Crystal  Symmetry  System  Method  Remark  Result
Pt2Ti2S3Se5  No. 6  uniaxially strained by +2.25% along [001], zero transverse strain  HSE06+D3(BJ)  -  strain energy per atom 1.245 meV/atom; longitudinal stress in uniaxial tension (+) or compression (−) 0.946 GPa
SnCd2SiP4  No. 82  +1.2% biaxial strain parallel to (110)  r²SCAN  -  strain energy per atom 2.870 meV/atom; mean in-plane stress σ∥ (positive = tensile) 1.626 GPa
Al2PAs  No. 115  uniaxially strained by +2.4% along [001], zero transverse strain  r²SCAN  -  strain energy per atom 4.879 meV/atom; longitudinal stress in uniaxial tension (+) or compression (−) 3.004 GPa
VCu3S3Se  No. 160  uniaxially strained by +1.5% along [11-20], zero transverse strain  AM05+U  -  strain energy per atom 0.899 meV/atom; longitudinal stress in uniaxial tension (+) or compression (−) 0.998 GPa
tetragonal KN3  -  under uniaxial strain of -3% in the [100] direction  r²SCAN+D3(BJ)  -  strain energy per atom 2.328 meV/atom; longitudinal stress in uniaxial tension (+) or compression (−) -1.387 GPa
Ge7Si3  No. 160  +0.8% biaxial strain parallel to (11-20)  PBEsol  -  strain energy per atom 1.503 meV/atom; mean in-plane stress σ∥ (positive = tensile) 1.362 GPa
Sn2Ag  No. 225  +1.6% biaxial strain parallel to (111)  HSEsol  doubtful  strain energy per atom 0.245 meV/atom
Sn3GeS2Se6  P3m1  +2.4% uniaxial strain along [1-100], other dimensions held  SevenNet-0+D3(BJ) (machine-learned potential)  -  strain energy per atom 3.621 meV/atom; longitudinal stress in uniaxial tension (+) or compression (−) 1.939 GPa
pseudocubic Si3P4  P-43m  -0.75% biaxial strain in the (110) plane  PBEsol  -  strain energy per atom 1.156 meV/atom; mean in-plane stress σ∥ (positive = tensile) -1.348 GPa
rocksalt TiC  No. 225  under uniaxial strain of +2% in the [111] direction  MEAM (force field)  -  strain energy per atom 4.332 meV/atom; longitudinal stress in uniaxial tension (+) or compression (−) 6.412 GPa
KFrI2  No. 166  -3% biaxial strain parallel to (0001)  r²SCAN  -  strain energy per atom 3.767 meV/atom; mean in-plane stress σ∥ (positive = tensile) -0.387 GPa
ZnMgSi2Sb3P  No. 1  uniaxially strained by +1.6% along [001], zero transverse strain  r²SCAN  -  strain energy per atom 2.274 meV/atom; longitudinal stress in uniaxial tension (+) or compression (−) 1.705 GPa
ZnMgO2  No. 160  -1.5% biaxial strain parallel to (0001)  PBEsol  -  strain energy per atom 4.828 meV/atom; mean in-plane stress σ∥ (positive = tensile) -3.862 GPa
TiZrBa2O6  No. 225  under uniaxial strain of -0.75% in the [111] direction  r²SCAN  -  strain energy per atom 0.652 meV/atom; longitudinal stress in uniaxial tension (+) or compression (−) -2.032 GPa
TaLaBa2O6  No. 148  under uniaxial strain of +1.6% in the [1-100] direction  r²SCAN-L  doubtful: a reported test of magnetic order or of stability may not show what is said of it  strain energy per atom 0.334 meV/atom
ZnMg2O3  No. 187  +1% biaxial strain parallel to (0001)  PBEsol  -  strain energy per atom 1.519 meV/atom; mean in-plane stress σ∥ (positive = tensile) 2.330 GPa
rhombohedral WS2  -  under uniaxial strain of -1.2% in the [1-100] direction  GFN1-xTB (tight binding)  doubtful: it relaxed to a cell whose proportions differ from the given one's by over 8%  strain energy per atom 1.532 meV/atom; longitudinal stress in uniaxial tension (+) or compression (−) -2.452 GPa
Cd3Mg2S3Te2  No. 160  uniaxially strained by +1.6% along [11-20], zero transverse strain  PBEsol  -  strain energy per atom 1.603 meV/atom; longitudinal stress in uniaxial tension (+) or compression (−) 1.153 GPa
GaIn3P3As  No. 6  -0.75% biaxial strain parallel to (001)  PET-OMAD-S+D3(BJ) (machine-learned potential)  -  strain energy per atom 1.043 meV/atom; mean in-plane stress σ∥ (positive = tensile) -0.955 GPa
GeSi3  No. 156  ε_biax = +2.4% in the (0001) plane, all other strains zero  PET-OMAD-S (machine-learned potential)  -  strain energy per atom 14.60 meV/atom; mean in-plane stress σ∥ (positive = tensile) 4.482 GPa
ZnAl2Se4  P-42m  +1.5% uniaxial strain along [110], other dimensions held  LDA  -  strain energy per atom 1.718 meV/atom; longitudinal stress in uniaxial tension (+) or compression (−) 1.601 GPa
Al2Ga3AsSb4  No. 160  under uniaxial strain of -0.8% in the [0001] direction  HSE06  -  strain energy per atom 0.598 meV/atom; longitudinal stress in uniaxial tension (+) or compression (−) -0.859 GPa
ZnCu2GeTe4  No. 82  +1% biaxial strain parallel to (110)  PBEsol  -  strain energy per atom 1.635 meV/atom; mean in-plane stress σ∥ (positive = tensile) 0.997 GPa
TiZnO3  No. 36  under uniaxial strain of +1.5% in the [010] direction  optB86b-vdW  -  strain energy per atom 1.052 meV/atom; longitudinal stress in uniaxial tension (+) or compression (−) 2.332 GPa